| formula | space group | method | lattice vibrational free energy at 50 K [meV atom⁻¹] | lattice vibrational free energy at 100 K [meV atom⁻¹] | lattice vibrational free energy at 200 K [meV atom⁻¹] | lattice vibrational free energy at 298 K [meV atom⁻¹] | lattice vibrational free energy at 600 K [meV atom⁻¹] | lattice vibrational free energy at 1000 K [meV atom⁻¹] |
|---|---|---|---|---|---|---|---|---|
| Bi2CoMnO6 | C2/c | r2SCAN+U | 57 | 55 | 43 | 24 | -74 | -260 |
| PbThI$_{6}$ | P$\bar{3}$1c | r2SCAN+rVV10 | 9 | -3 | -44 | -98 | -305 | -641 |